DFT results

marcasite-type RuAs2 (Pnnm), neutral Ru-site vacancy (VRu), 24-atom cell, Ru-rich by rSCAN (remark: doubtful: it includes the strain energy of another functional's geometry) -> defect formation energy 3.29 eV
Ba3N (P-31m), neutral Ba vacancy, 24-atom cell, Ba-rich by MACE-MPA-0 (machine-learned potential) -> defect formation energy 0.71 eV
Al6PAs3Sb2 (Pmm2), neutral Sb vacancy (site 1 of 2), 24-atom cell, from the pure elements by DFT (LDA) -> defect formation energy 3.04 eV
orthorhombic Mg3ZnO4 (Cmmm), neutral O-site vacancy (VO) (next to 4 Mg and 2 Zn), 32-atom cell, from the pure elements by WC (remark: doubtful: it includes the strain energy of another functional's geometry) -> defect formation energy 5.92 eV
ceria (CeO2) (Fm-3m), neutral F interstitial, 24-atom cell, Ce-rich by SevenNet-0 (machine-learned potential) -> defect formation energy -0.55 eV
rock-salt ZrC (Fm-3m), neutral Zr vacancy, 32-atom cell, C-rich by DFT-PBEsol -> defect formation energy 7.55 eV
BiSbSeTe2, neutral Te-site vacancy (VTe) (site 4 of 4) in a sheet, 20-atom cell, from the pure elements by DFT-r2SCAN -> defect formation energy 1.31 eV
monoclinic GaAlAsSb (Pm), neutral As-site vacancy (VAs) (site 2 of 2), 32-atom cell, from the pure elements by PBE+D3(BJ) (remark: doubtful: it includes the strain energy of another functional's geometry) -> defect formation energy 3.12 eV
ThCr2Si2-type BaRu2As2, neutral Ba self-interstitial (Ba_i), 25-atom cell, from the pure elements by DFT (LDA) (remark: doubtful: it includes the strain energy of another functional's geometry) -> defect formation energy 2.64 eV
PtSTe (P-3m1), neutral S-on-Te antisite, 24-atom cell, from the pure elements by r2SCAN+D3(BJ) -> defect formation energy -0.21 eV
tetragonal CsOs2O6 (I41/amd), neutral Cs-site vacancy (VCs), 36-atom cell, from the pure elements by DFT-r2SCAN -> defect formation energy 4.12 eV
tetragonal RuNiAl2 (P4/mmm), neutral Ru-site vacancy (VRu), 32-atom cell, from the pure elements by DFT-PBEsol -> defect formation energy 2.05 eV
trigonal WMoSe2Te2 (P3m1), neutral Te on the Se site (TeSe) (site 1 of 4), 48-atom cell, from the pure elements by WC (remark: doubtful: it includes the strain energy of another functional's geometry) -> defect formation energy 0.71 eV
trigonal InGa3Al2N6 (P3m1), neutral In on the N site (InN) (site 1 of 6), 36-atom cell, from the pure elements by PBE+D3(BJ) (remark: doubtful: it includes the strain energy of another functional's geometry) -> defect formation energy 6.79 eV
rhombohedral FeNiSi4 (R-3m), neutral Si on the Ni site (SiNi), 24-atom cell, from the pure elements by SevenNet-l3i5 (machine-learned potential) -> defect formation energy 2.20 eV
cubic Ru (Fm-3m), neutral interstitial N (N_i), 27-atom cell, from the pure elements by DFT-PBEsol -> defect formation energy 0.22 eV